| crystal | symmetry | case | functional | remark | result | experiment |
|---|---|---|---|---|---|---|
| A15 trivanadium silicide | - | -2% biaxial strain in the (001) plane | PW91 | - | calculated band gap 0.00 eV | unstrained V3Si (Pm-3n): band gap = 0 eV (a metal, no gap) |
| Yb2Ti2O7 | Fd-3m | +1.5% biaxial strain in the (001) plane | HSEsol | 4f levels left out | calculated band gap 3.98 eV | - |
| NaCl-type tin telluride | - | on the lattice of BiTe | PBEsol | - | mean distance to the nearest neighbour 3.195 Å; mean distance from the Sn site to its 6 nearest neighbours 3.195 Å | - |
| Zn3TlCrO6 | R3m | - | PBE+U | - | lattice constant a 3.385 Å; lattice constant c 42.52 Å | - |
| ordered MoS0.5Se1.5 | P-3m1 | - | PBE+D3(BJ) | - | hole mass (harmonic mean over directions) 0.927 m_e | - |
| RhCo2Ni | Pmm2 | -1.2% uniaxial strain along [010] | PBE | - | density of states within about 0.2 eV of the Fermi level 1.017 states/eV per atom; spin polarisation near the Fermi level -40.72 %; largest spin moment on one atom 1.828 μB; energy relative to the unstrained cell 1.822 meV/atom; uniaxial stress, positive in tension -3.870 GPa | - |
| SrPbZr2O6 | Pmm2 | -3.6% uniaxial strain along [010] | PBE | - | volume 14.7 Å³ per atom | - |
| HfSSe | P3m1 | +0.75% uniaxial strain along [1-100] | GW (G0W0 from PBE) | - | calculated smallest direct gap 2.410 eV | - |